Q: What does optB88-vdW give for CsPdBr3 [C2/m] (remark: doubtful)?
A: The electron effective mass is 2.02 m_e.

Q: What does rev-vdW-DF2 give for Mo3S4SeTe [Cm]?
A: The electron effective mass is 0.64 m_e.

Task: estimate the r2SCAN+D3(BJ) result for TiSe2I2 [C2/m].
Answer: electron effective mass 1.29 m_e

Q: What does DFT-LDA give for ZrRuTe [F-43m]?
A: The electron effective mass is 0.31 m_e.

Q: What does HSE06 hybrid DFT give for Sr5MgN2Sb2 [I4/mmm]?
A: The electron effective mass is 0.14 m_e.

Q: What does r2SCAN+D4 give for Na6In2As3P [Cm]?
A: The electron effective mass is 0.12 m_e.

Task: estimate the r2SCAN-L result for ordered AlAs0.4Sb0.6 [I-4m2].
Answer: electron effective mass 0.42 m_e

Task: estimate the DFT (PBEsol) result for LiCdSBr [P3m1].
Answer: electron effective mass 0.20 m_e

Task: estimate the TASK result for SnGe4Se4Te [R3m].
Answer: electron effective mass 0.22 m_e

Q: What does DFT-LDA give for Sc3AlO6 [P-3m1]?
A: The electron effective mass is 0.77 m_e.

Q: What does r2SCAN meta-GGA give for RbLaSe2 [P-3m1]?
A: The electron effective mass is 0.78 m_e.

Q: What does r2SCAN meta-GGA give for CaCu2SiS4 [I-42m] (remark: doubtful: two programs disagree under PBEsol)?
A: The electron effective mass is 0.92 m_e.

Task: estimate the HSE06 hybrid DFT result for Mg5HgSe4Te2 [P3m1].
Answer: electron effective mass 0.17 m_e

Task: estimate the DFT (PBEsol) result for ordered Sc0.8Al0.2N [I4/m] (remark: doubtful: the gap is so narrow that the bands may be inverted).
Answer: electron effective mass 0.25 m_e

Q: What does r2SCAN meta-GGA give for CsMgAgSe2 [Cmme]?
A: The electron effective mass is 0.38 m_e.

Task: estimate the DFT (PBEsol) result for CsRbK2I4 [P2/m].
Answer: electron effective mass 0.33 m_e

Task: estimate the r2SCAN meta-GGA result for Sr4S2BrCl3 [Cm] (remark: doubtful).
Answer: electron effective mass 0.64 m_e

Q: What does SCAN+rVV10 give for HgAl4As4Se [R3m]?
A: The electron effective mass is 0.12 m_e.

Task: estimate the r2SCAN+rVV10 result for Lu2YBiO6 [R3].
Answer: electron effective mass 1.16 m_e

Q: What does MGGAC give for NaLaAuSb [F-43m]?
A: The electron effective mass is 0.19 m_e.

Q: What does DFT-LDA give for LuSbI6 [C2]?
A: The electron effective mass is 0.98 m_e.

Q: What does DFT (PBEsol) give for MgCd5ZnTe7 [R3m]?
A: The electron effective mass is 0.08 m_e.

Task: estimate the HSE06 hybrid DFT result for Cs3RbTlBr5 [P1] (remark: doubtful).
Answer: electron effective mass 0.74 m_e

Task: estimate the DFT-LDA result for KTlSeS [Ima2].
Answer: electron effective mass 0.24 m_e